Simulation summary

According to ωB97X-D3(BJ), the gas-phase ligand exchange Ta(CH3)3Cl2 + SiCl(CH3)3 → Ta(CH3)2Cl3 + Si(CH3)4 has a Ta-Cl distance (new bond in the first product) of 2.32 Å, a Ta-Cl Mayer bond order (new bond in the first product) of 1.13, a Hirshfeld charge on the Ta in the first product of 0.65 e, a Si-C distance (new bond in the second product) of 1.88 Å, a Si-C Mayer bond order (new bond in the second product) of 1.12 and a Hirshfeld charge on the Si in the second product of 0.39 e. According to ωB97X-D3(BJ), the reactant complex of the gas-phase ligand exchange Ta(CH3)3Cl2 + SiH3N(CH3)2 → Ta(N(CH3)2)(CH3)3Cl + SiH3Cl (singlet) has a Ta-Cl distance (bond that the reaction breaks) of 2.35 Å, a Ta-Cl Mayer bond order (bond that the reaction breaks) of 1.10, a Si-N distance (bond that the reaction breaks) of 1.78 Å, a Si-N Mayer bond order (bond that the reaction breaks) of 0.92, a Ta-N distance (bond that the reaction forms) of 2.66 Å and a Ta-N Mayer bond order (bond that the reaction forms) of 0.22.